Simulation summary

Task: estimate the HSE result for CeAc(BO3)2 (space group C2/c).
Answer: calculated band gap E$_g$ 4.26 eV